Computed values

| formula | method | m_spin(Mn) [μB] |
|---|---|---|
| FeB-type manganese monoboride | HSE06 hybrid DFT | 3.27 |